Calculated properties

TASK on r2SCAN geometries predicts that Br-substituted R3m InGaZnO4 (O-site fraction 1.56%, dopant density 7.7×10²⁰ cm⁻³) (crystal with Ga and Zn in separate layers, periodic array of neutral dopants, site beside 1 Ga and 3 Zn, at the undoped r2SCAN lattice, no spin-orbit coupling) (remark: not checked against measurements) has a band velocity at EF normalised to the undoped value after correction for band folding by the dopant array of 1.02, a band-unfolding weight on the Fermi surface of 98 %, a Br contribution to the band at the Fermi level of 0.8 % and a percentage contribution of the replaced atom to the undoped band at the Fermi level of 0.7 %. r2SCAN+rVV10 gives the reaction Al-N + NH3 → Al-NH2 + H-N of one molecule with one Al-N bond in glassy Al3O3N (lowest found in a search over such bonds) (remark: barely checked against measurements; a learned potential made the glass; probably about 0.2 eV too low, to judge by coupled cluster on molecules; the search is unsure in glasses with a metal; the molecule may have easier ways to react) a transition-state energy relative to the gas-phase molecule and pristine glass of 1.10 eV. r2SCAN ΔSCF on r2SCAN+rVV10 geometries gives a Si atom (bonded to 3 Rh of the surface) of intact adsorbed SiH2 on clean Rh(111) surface (coverage 1.01 per nm²) (remark: its lab check passed, but had no case like this; partly dissociated, with a bond stretched by over 18%; at best metastable, as a reacted form is lower) a Si 2p3/2 binding energy (referenced to the Fermi level, calibrated to one measured line) of 99.00 eV. HSE06 on r2SCAN geometries gives an O atom (bonded to 2 Ga and 1 Zn; 3.60 Å from the defect) at interstitial H (charge +1; as a hydroxyl; nearest metals Zn at 2.5 Å, Ga at 2.5 Å, Zn at 2.5 Å, Zn at 2.6 Å and Ga at 2.8 Å) in amorphous Ga-Zn oxide (Ga:Zn = 1:1) (remark: such values missed their lab check; a learned potential made the glass; includes a lasting rearrangement of the glass) an electric quadrupole coupling constant C_Q of the O-17 nucleus of -5.87 MHz. r2SCAN+rVV10//rev-vdW-DF2 predicts that the reaction MoH2Cp2* + O* → MoH2(Cp)* + cyclo[CH(O)CHCHCHCH]* on Mo(110) (remark: the same calculation in rev-vdW-DF2 missed its lab check; an adsorbate's ring lies on the surface, and has nearly left its metal) has a transition-state energy relative to the separately adsorbed reactants of 2.70 eV. r2SCAN+rVV10 gives the W monomer on Ru(0001) with a quarter of the first-layer atoms replaced by Cu (remark: the slab's magnetism may be an artefact; the added element's arrangement is assumed) an adatom–Ru bond length (shortest) at the lowest-barrier diffusion transition state of 2.19 angstrom, an adatom height at the transition state of the easiest hop, relative to the clean surface's outermost atom of 1.49 angstrom, a Bader charge in the transition state (TS) of the easiest hop of 0.49 e and a magnitude of the adatom's Hirshfeld spin moment at the transition state of the lowest-barrier hop of 0.05 Bohr magnetons. optB86b-vdW on r2SCAN geometries predicts that the Ir_Ta defect in Ta5N6 [P63/mcm, no. 193] (the lowest of the inequivalent sites) (remark: not checked against measurements) has a defect formation energy of dissolved Ir, chemical potentials fixed by bulk Ir and bulk Ta of 4.54 eV. LAK on r2SCAN geometries gives an O atom (bonded to 2 In and 2 Zn at 1.93 to 2.30 Å) in amorphous In-Zn oxide (In:Zn = 1:5) (defect-free, quenched sample 6) (remark: such values missed their lab check; a learned potential made the glass) an electric quadrupole coupling constant C_Q of the O-17 nucleus of -2.40 MHz. r²SCAN predicts that InAlP2 (P-4m2) with Si on 12.5% of the Al sites (1.4×10²¹ cm⁻³) (ordered alloy, periodic array of neutral dopants, at the undoped r2SCAN lattice, no spin-orbit coupling) (remark: not checked against measurements) has a ΔEV on doping (host-core aligned) of -0.053 eV, an unfolded weight at the valence band edge Ev of 99 %, a Si share of the VB edge of 0.7 %, a change in CBM energy due to doping, with the host atom cores as reference of -0.092 eV, a retained spectral weight at the conduction band minimum (CBM) of 97 % and a Si share of the CB edge of 5.4 %. r2SCAN on HSE06 geometries predicts that Al on Si's site next to interstitial F in 4H-SiC [P63mc] (4H polytype, charge -1, spin 1/2, on the hexagonal site of Si, about C1 symmetry, nucleus: F with 1 Al at 1.77 Å and 1 Si at 1.83 Å, part of the defect, 2.21 Å from the atom with the most spin) (remark: this charge is never the stable one; in a test radical the isotropic part was over 25% off the all-electron value) has an a_iso(¹⁹F) of 205 MHz and a ¹⁹F dipolar hyperfine coupling T (A∥ = A_iso + 2T) of 127 MHz. r²SCAN gives an Al vacancy near the Si3N4/Al0.25Ga0.75N interface, polar faces of Al0.25Ga0.75N (3.9 Å into the Al0.25Ga0.75N from interface 2, the N face, (000-1), of Al0.25Ga0.75N against Si3N4, at a site bonded to 4 N, Fermi level at the VBM of Al0.25Ga0.75N, against fcc Al) (remark: one site in one model; the defect moves or rebonds away from this site; not checked against measurements) a formation energy for a defect charge of +3 of 8.17 eV and a formation energy for a defect charge of +2 of 8.68 eV. r2SCAN-D4/SMD//B3LYP-D4 gives the silicon nitride wet-etch step in which aqueous HF with H3PO4 breaks the Si-N bond of the model cluster Si(NH2)(OH)2-NHSiH3 (3 further explicit waters, etchant at 1 mol/L, its parts already together, an alternative to the lowest path found, associative path) (remark: this method missed its lab check; rough, as a constrained structure stands in for a saddle; ωB97M-V's Si-N barriers are far below those from measured etch rates) an overall free-energy barrier ΔG‡ (25 °C, largest climb from the reactants or any earlier minimum) of 29.1 kJ mol⁻¹.